WP [P63mc] / PBEsol / E_form 0.07 eV/atom
HfPtS2Se2 [Pm], 2D form, 1 layer / LDA (remark: doubtful: it includes the strain energy of another functional's geometry) / E_form -0.86 eV/atom
Ba2SnTiO6 [P4mm] / SevenNet-l3i5 (machine-learned potential) / E_form -2.65 eV/atom
PbCdSe2 [Pmn21] / PBE (remark: doubtful: it includes the strain energy of another functional's geometry) / E_form -0.47 eV/atom
Ga2SeS [R3m] / rev-vdW-DF2 (remark: doubtful: it includes the strain energy of another functional's geometry) / E_form -0.65 eV/atom
WMoSe3Te [P2/m] / MACE-MPA-0+D3(BJ) (machine-learned potential) / E_form -0.52 eV/atom
CoPtNi2Si4 [P21/m] / MACE-MPA-0 (machine-learned potential) / E_form -0.55 eV/atom
InSb3SeTe5 [Pm] / optB88-vdW (remark: doubtful: it includes the strain energy of another functional's geometry) / E_form -0.17 eV/atom